Computed values

Task: estimate the r2SCAN with semicore states result for an O atom (bonded to 2 In, 1 Ga and 1 Zn at 1.97 to 2.22 Å) in amorphous phase of In-Ga-Zn-O with 2:3:1 cation stoichiometry (defect-free, quenched sample 2) (remark: such values missed their lab check; a learned potential made the glass).
Answer: C_Q(¹⁷O) -1.75 MHz

Q: What does r²SCAN give for an O atom (bonded to 1 In, 1 Ga and 1 Zn at 1.85 to 2.09 Å) in InGaZnO4 in a low-density amorphous state at 5.53 g/cm³ (defect-free, quenched sample 2) (remark: such values missed their lab check; a learned potential made the glass)?
A: The C_Q(¹⁷O) is 4.31 MHz and the asymmetry parameter η of the electric field gradient tensor is 0.65.

Q: What does r2SCAN with semicore states give for an O atom (bonded to 3 Ga at 1.85 to 1.89 Å) (the lower in coupling of 2 such) in a-GaZnO (Ga:Zn = 1:1) (defect-free, quenched sample 1) (remark: such values missed their lab check; a learned potential made the glass)?
A: The C_Q(¹⁷O) is 4.14 MHz.

Q: What does HSE06 on r2SCAN geometries give for an O atom (bonded to 2 In and 1 Zn; to 3 In and 1 Zn without the defect; 3.19 Å from the defect) at an O vacancy (charge 0; the missing O was bonded to 3 In and 1 Zn; nearest metals In at 1.7 Å, Zn at 1.8 Å, In at 2.2 Å, In at 3.0 Å and In at 3.3 Å) in a-InZnO (In:Zn = 2:1) (remark: such values missed their lab check; a learned potential made the glass; it may ionize in a larger cell)?
A: The C_Q(¹⁷O) is -1.51 MHz.

Q: What does r2SCAN with semicore states give for an O atom (bonded to 3 In and 1 Ga at 1.86 to 2.33 Å) in a-InGaO (In:Ga = 3:1) (defect-free, quenched sample 1) (remark: such values missed their lab check; a learned potential made the glass)?
A: The C_Q(¹⁷O) is -3.19 MHz.

Q: What does HSE06 on r2SCAN geometries give for an O atom (bonded to 3 In; to 4 In without the defect; 3.81 Å from the defect) at interstitial H (charge -1; as a hydroxyl; nearest metals In at 2.6 Å, In at 2.6 Å, Zn at 2.7 Å, In at 2.7 Å and Zn at 2.7 Å) in a-InZnO (In:Zn = 1:1) (remark: such values missed their lab check; a learned potential made the glass; the structure isn't a minimum in HSE06; it may ionize in a larger cell; metals trap two of the electrons, and in HSE06 such forms are almost never as stable as charge +1; includes a lasting rearrangement of the glass)?
A: The C_Q(¹⁷O) is 2.40 MHz.

Q: What does HSE06 on r2SCAN geometries give for an O atom (bonded to 2 In and 2 Zn; 2.86 Å from the defect) at interstitial H (charge +1; as a hydroxyl; nearest metals In at 2.5 Å, Ga at 2.7 Å, In at 2.7 Å, In at 2.9 Å and Ga at 2.9 Å) in amorphous phase of In-Ga-Zn-O with 2:1:2 cation stoichiometry (remark: such values missed their lab check; a learned potential made the glass)?
A: The C_Q(¹⁷O) is -2.93 MHz.

Q: What does LAK on r2SCAN geometries give for an O atom (bonded to 2 In, 1 Ga and 1 Zn; 3.45 Å from the defect) at an O vacancy holding one H (charge +1; as H on metal; the missing O was bonded to 3 In; nearest metals In at 2.0 Å, In at 2.3 Å, In at 2.5 Å, Zn at 3.6 Å and In at 3.7 Å) in amorphous phase of In-Ga-Zn-O with 3:1:2 cation stoichiometry (remark: such values missed their lab check; a learned potential made the glass)?
A: The C_Q(¹⁷O) is -3.92 MHz.